Simulation summary

At the r2SCAN meta-GGA level, Tm6Co2Ga (Immm) shows an elastic constant (C44) of 36.2 GPa, an elastic constant (C55) of 30.5 GPa and an elastic constant (C66) of 32.4 GPa.
According to r2SCAN meta-GGA, LiCr5S8 (Cm) has an energy above hull of 32 meV/atom, a cohesive energy of 4.13 eV/atom and a density of 3.30 g/cm³.
According to r2SCAN + SOC, RbH2AsO4 (Fdd2) has a valence spin splitting of 0.00 meV and a conduction spin splitting of 0.00 meV.
At the r2SCAN+rVV10 level, Be(BH4)2 (C2/c) shows an electron mass (along c) of 0.46 m_e, an electron mass (along b) of 2.6 m_e and an electron mass (normal to the bc plane) of 7.0 m_e.
At the r2SCAN meta-GGA level, Fe₂₅Si₉ (#147) shows a mean Bader charge (Fe) of 0.07 e and a mean Bader charge (Si) of -0.20 e.
According to HSE06 hybrid DFT, BaBe₂(PO₄)₂ (#164) has a calculated least direct gap of 6.85 eV and a calculated band gap with spin-orbit coupling of 6.85 eV.
According to r2SCAN+rVV10, C₈H₂₀AuClN₄O₂ (#15) has a distance to the next valence band of 0.00 eV.
According to r2SCAN+U, Ac₂FeInO₆ (#12) has a mean field temperature of 45 K, a Curie Weiss temperature of -123 K, a magnon bandwidth of 8.7 meV and a fastest magnon speed of 5.5 km/s.
At the r2SCAN shifted to the HSE06 gap + SOC level, Bi₃GaO₆ (#14) shows an onset of direct absorption at 1 per μm of 2.86 eV, a calculated onset above band gap of 0.12 eV, an onset of direct absorption at 10 per μm of 3.10 eV, a direct absorption at 589 nm of 0.00 per μm and an efficiency of an ideal solar cell 0.5 μm thick by direct absorption of 5.9 %.
According to r2SCAN meta-GGA, Ti₃TaRh₂ (#123) has a states at the Fermi level per eV per atom of its element (Ti 3d) of 0.67, a states at the Fermi level per eV per atom of its element (Ta 5d) of 0.70 and a states at the Fermi level per eV per atom of its element (Rh 4d) of 0.41.
At the r2SCAN meta-GGA level, Y3TaN4 (Cmmm) shows a unscreened plasma energy of free electrons of 5.18 eV, a least unscreened plasma energy over polarisations of 4.87 eV, a lowest plasmon of 2.31 eV, a width of clear window above plasmon of 0.00 eV, a plasmonic quality −ε1/ε2 at 633 nm of 1.8 and a sunlight absorbed by an opaque piece of 39 %.
According to r2SCAN meta-GGA, La2Cu3Au (Fmmm) has a mean Bader charge (La) of 1.51 e, a mean Bader charge (Cu) of -0.59 e and a mean Bader charge (Au) of -1.25 e.
At the r2SCAN+U level, SrLa2Fe2O7 (I4/mmm) shows an energy of formation of -2.89 eV per atom.
According to r2SCAN meta-GGA, Y₆AgSe₅ (#12) has a resistivity times mean free path along worst axis of 40.7 ×10⁻¹⁶ Ω m².
At the HSE06 hybrid DFT level, BaLaMgRuO₆ (#82) shows a calculated band gap of 2.48 eV.
At the r2SCAN meta-GGA level, Li2(SH)(SeH) (Pm) shows a field gradient Vzz (S) of 17.7 ×10²¹ V/m², a field gradient's asymmetry (S) of 0.14, a quadrupole coupling size (S) of 29.7 MHz and a highest NQR line (S) of 14.9 MHz.
According to r2SCAN meta-GGA, MgIr₃ (#44) has a field gradient Vzz (Mg) of 1.75 ×10²¹ V/m², a field gradient's asymmetry (Mg) of 0.30, a quadrupole coupling size (Mg) of 8.43 MHz and a highest NQR line (Mg) of 2.48 MHz.
According to r2SCAN meta-GGA, Sr₂Au₂Ge₃ (#63) has a mean Bader basin volume (Sr) of 18.8 Å³, a mean Bader basin volume (Au) of 25.2 Å³ and a mean Bader basin volume (Ge) of 24.4 Å³.
According to r2SCAN+U+rVV10, AcMn₂I₈ (#12) has an energy above hull of 156 meV/atom, a density of 4.39 g/cm³ and a formation energy with spin-orbit coupling of -0.964 eV/atom.
According to r2SCAN meta-GGA, Zr₅MnZn₄ (#123) has a volume of 18.5 Å³ per atom.
According to r2SCAN+U shifted to the HSE06 gap, NaCeSn₂Cl₈ (#2) has a refractive index at 589 nm (at 35° from a) of 1.78, a refractive index at 589 nm (at 44° from b) of 1.81 and a refractive index at 589 nm (at 29° from c) of 1.83.
At the r2SCAN+rVV10 shifted to the HSE06 gap level, CsGdTeS (P-6m2) shows a refractive index at 589 nm (across c) of 2.76 and a refractive index at 589 nm (along c) of 2.52.
According to r2SCAN meta-GGA, Ruddlesden-Popper Ba₂SnO₄ (#139) has a bulk over shear modulus of 1.96, a longitudinal sound speed of 5.29 km/s, a transverse sound speed of 2.91 km/s, a mean sound speed of 3.25 km/s, a Debye temperature of 380 K and a minimum lattice thermal conductivity of 0.96 W/(m K).
At the r2SCAN meta-GGA level, SrNiSi (#14) shows a colour CIELAB (L*) of 74, a colour CIELAB (a*) of -2, a colour CIELAB (b*) of 4 and a colour CIELAB (C*) of 4.